{"formula": "ZrRuIrIn", "sg": "I-4m2, no. 119", "xc": "PBEsol+DMFT", "largest persistent d-electron local moment in the paramagnet [μB]": 0.025, "highest instantaneous on-site magnetic moment of the d electrons [μB]": 1.440, "QP mass enhancement": 1.104}
{"formula": "ZnSiAs2", "sg": "R3m, no. 160", "experiment": "ZnSiAs2 (chalcopyrite, I-42d): band gap 1.7 eV (298 K)", "xc": "HSE06 hybrid DFT", "computed Eg [eV]": 0.00}
{"formula": "YCoP2", "sg": "I-4m2, no. 119", "xc": "r2SCAN meta-GGA", "average DOS within approximately ±0.2 eV of the Fermi level [states/eV per atom]": 0.678, "avg. Fermi velocity vF [10⁵ m/s]": 3.465}
{"formula": "La4CuAu2Ge", "sg": "Pmm2, no. 25", "xc": "GGA-PBEsol", "density [g cm⁻³]": 8.696, "average distance from each atom to its closest neighbor [Å]": 2.959, "unit-cell parameter a [Å]": 4.150, "b [Å]": 4.491, "lattice parameter c [Å]": 11.12, "mean bond length at the Au site for 9-fold coordination [Å]": 3.092}